non-crystalline In-Zn oxide of metal composition In:Zn = 1:1, O atom (bonded to 4 In; 3.08 Å from the defect) at an O vacancy (charge +2; the missing O was bonded to 4 In; nearest metals In at 2.3 Å, In at 2.5 Å, In at 2.7 Å, In at 2.8 Å and Zn at 3.1 Å) by r2SCAN meta-GGA (remark: such values missed their lab check; a learned potential made the glass; includes a lasting rearrangement of the glass) -> ¹⁷O C_Q 2.19 MHz, ηQ 0.67
α-aluminum oxide, arsenic-for-oxygen substitution, net spin 1 μB at charge +4 and 0 μB at charge +3 by HISS (remark: it has rearranged away from the named sites; an unsure charge correction; such barriers missed their lab check, and real ones can be far lower) -> ΔEb for e⁻ capture (Marcus), initial charge state +4 2.41 eV, classical thermal barrier for hole capture from the 1D configuration-coordinate model, starting charge state +3 0.80 eV, activation barrier for capture of a hole at charge +3, Marcus model 0.53 eV
reaction Co(EtCp)2* → Co(EtCp)* + (EtCp)* on Si-terminated CoSi2(111) precovered with 5.4 Cl per nm², 1.49 nm² cell by optB88-vdW//rev-vdW-DF2 (remark: the same calculation in rev-vdW-DF2 missed its lab check on clean surfaces' barriers; the saddle has no imaginary mode on a rigid slab; DFT didn't follow the whole path; the saddle is mainly another motion than the bond's breaking; the clean surface's value is doubtful) -> difference in gas-referenced transition-state energy between the covered and clean surfaces (covered − clean) -0.44 eV
reconstructed bare β-Si3N4(0001), one impact of a neutral 5 eV H atom, incident along the normal, on a line that passes 1.78 Å from N 0.8 Å below the top and 0.46 Å from Si 1.9 Å below the top, slab at 0 K, at the moment of the greatest force on the projectile by PBEsol on r²SCAN geometries (remark: not checked against measurements; one trajectory, not a mean) -> relative potential energy (reference: substrate at rest, projectile far from the surface) 4.00 eV
amorphous In-Ga-Zn-O (In:Ga:Zn = 1:2:1), O atom (bonded to 1 In, 1 Ga and 2 Zn; 2.78 Å from the defect) at an O vacancy holding one H (charge -1; as H on metal; the missing O was bonded to 1 In, 1 Ga and 1 Zn; nearest metals In at 1.6 Å, Zn at 1.9 Å, Ga at 2.1 Å, Ga at 3.1 Å and Ga at 3.3 Å) by r2SCAN meta-GGA (remark: not checked against measurements; a learned potential made the glass; it may ionize in a larger cell; metals trap two of the electrons, and in HSE06 such forms are almost never as stable as charge +1; includes a lasting rearrangement of the glass; without the cell's charged background, about 0.2 eV higher per unit of positive charge; with the core hole its sign may differ) -> initial-state O 1s core-level binding energy shift relative to the O average in the defect-free film 0.30 eV, change in the atom's initial-state O 1s binding energy on introducing the defect 0.17 eV
Si(100)-(2×1), with one H on each dimer atom, reaction Si-H* + BEt3 → Si-BEt2* + C2H6 (ligand exchange on a hydrogen-ended surface), 1.18 nm² cell by HSE06-D3(BJ)//r²SCAN+rVV10 (remark: its k-points omit Γ, so the gap may be too wide) -> computed thin-slab Eg including surface states prior to reaction 2.12 eV, E_HOMO (slab, vs. vacuum, before reaction) -5.50 eV, vacuum-aligned lowest empty level of the slab before the surface reaction -3.38 eV, computed band gap Eg of the thin slab with surface states at the transition-state geometry 2.11 eV, computed thin-slab band gap including surface states after the reaction and removal of any gaseous product 2.12 eV, energy of the slab's highest occupied state with respect to vacuum after reaction and desorption of any gaseous byproduct -5.21 eV
wurtzite GaN with 12.5% Li and 25% Si on the cation sublattice, stress-free, one quasi-random Ga30Si12Li6N48 cell, uniform polarization reversal through the layered hexagonal structure by r²SCAN+rVV10 (remark: not checked against measurements) -> energy barrier for polarization reversal 414.3 meV per formula unit, ΔE between final and initial polarization states, E_final − E_initial, with dopants kept on their original sites 0.4 meV per formula unit, Ps along c (ΔP/2) 140.2 μC cm⁻²
an O vacancy in amorphous In-W oxide (In:W = 14:1), mean over 5 sites with 3 In around the O site by HSE06 hybrid DFT (remark: a learned potential made the glass; not checked against measurements; the RPA puts such levels lower in energy; single trapped electrons weren't searched, and may be lower in hybrids; some of its traps are shallow in r2SCAN, and may ionise in a larger cell; leaves out sites that trap nothing; at some sites another trap is over 1 eV lower) -> (2+/0) charge transition level below the CBM -0.27 eV, trap depth below EC of the (+2/0) level, after any downhill migration hop in each charge state -0.63 eV, +2/0 thermodynamic charge-state transition level below the conduction band minimum, one site for both charges -0.22 eV
Ta–O bond cleavage in TaO(OH)2-OTaO(OH)2 (a cluster model of Ta2O5) by H3PO4 in aqueous solution, no further explicit waters, etchant at 1 mol/L, a path on which the metal first binds the new group by LC-ωPBE-D3(BJ)/SMD//B3LYP-D4 (remark: this method missed its lab check; the metal has fewer neighbors than in many solids, so may react far more easily than its film; the metal may hold too few waters; ωB97M-V's barriers on metals are below measured ones; forms with a further bridge, which can be much lower, were left out) -> ΔG‡ at 25 °C (maximum rise in G from the reactants or any prior minimum) 67.5 kJ/mol, log10 of the Eyring rate constant per bond (s⁻¹) at 25 °C and 1 M etchant 1.0
OH/H-terminated AlN(10-10) (one OH on each surface Al, one H on each surface N), band of the C-H stretch of CH3 bonded to N (the highest in wavenumber of 3 such; one mode per cell) at the reacting site after the step O-H* + Hf(NMe2)4 → O-Hf(NMe2)3* + HNMe2, 0.9 nm² cell by rev-vdW-DF2 (remark: not checked against measurements; the product may have lower forms) -> IIR per cell (E ⊥ surface) 1.2 km/mol
aqueous cleavage of the Si-N bond of SiCl(OH)2-NHSiH3 (a cluster model of nitride with leftover Cl) by F⁻ with NH4⁺, 3 further explicit waters, etchant at 1 mol/L, its parts already together, associative path by ωB97M-V/SMD//B3LYP-D4 (remark: this method missed its lab check) -> G_rel of the 3rd intermediate (adduct, T = 25 °C, zero at isolated reactants) 11.5 kJ/mol, fourth transition-state free energy with respect to infinitely separated reactants (silicon–nitrogen bond cleavage, 25 °C) 20.3 kJ/mol, Gibbs free energy of the product complex relative to the separated reactants at 25 °C -13.5 kJ/mol
substitutional Mg on the W sublattice at the (211) twin boundary in C11b WSi2, one solute atom per 0.85 nm² by r2SCAN meta-GGA (remark: not checked against measurements) -> effect of solute on work of separation, per solute atom, Rice-Wang (positive = cohesion-enhancing, negative = embrittling), ground-state solute site on either fracture surface -2.04 eV, change in work of separation per unit area (solute at its most stable site on either fracture surface) -0.38 J/m2, free surface segregation energy E_seg (bulk WSi2 substitutional reference, solute in its lowest-energy site on either fracture surface, exothermic negative) -3.18 eV
gaseous Nb(vinyl)F4, name: tetrafluoro(vinyl)niobium by CCSD(T)//ωB97X-D3(BJ) (remark: not checked against measurements) -> ionization energy without geometry relaxation 11.28 eV, adiabatic ionisation energy 9.85 eV, vertical electron affinity (VEA) 1.13 eV, adiabatic electron affinity (EA_a) 1.79 eV, VDE of the anion 2.30 eV
splitting of surface-bound RhO into adsorbed rhodium and oxygen atoms on Rh(100) by harmonic transition-state theory on optB88-vdW//rev-vdW-DF2 (remark: the same calculation in rev-vdW-DF2 missed its lab check on barriers) -> log10(kf/s⁻¹) at 200 °C 10.6, log10(kf/s⁻¹) at 300 °C 11.0, log10(kf/s⁻¹) at 400 °C 11.3, log₁₀(k_−1/s⁻¹), reverse step, per site with θ = 1 for each reacting adsorbate, T = 300 °C 9.1
amorphous SiOₓ with x = 1.75 (modelled as Si40O70), reaction Si-O + HBr → Si-Br + H-O of one molecule with one Si-O bond, at one 1.65 Å bond picked for a low transition state, with the attacked Si bonded to 3 O and 1 Si, and the leaving O to 2 Si at an angle of 135° to the bond, with the molecule beside it, before it reacts by r²SCAN+rVV10 (remark: the glass is a bond-switching model) -> internuclear distance r between the attacked silicon and the leaving oxygen 1.66 angstrom, distance between the attacked Si and the Br of the molecule 3.57 angstrom, distance d(Br–H) between the molecule's Br and the H being transferred 1.45 angstrom, distance between the leaving O and the transferred H 2.84 angstrom
α-quartz SiO2(10-10) with 7.6 vicinal silanols per nm², after replacing 2.3 OH per nm² by Cl, 1.31 nm² cell by r²SCAN+rVV10 -> Q_Bader (mean) of added Cl bound to 1 Si -0.77 e, average Cl–Si distance for added Cl with 1 bonded Si neighbours 2.048 angstrom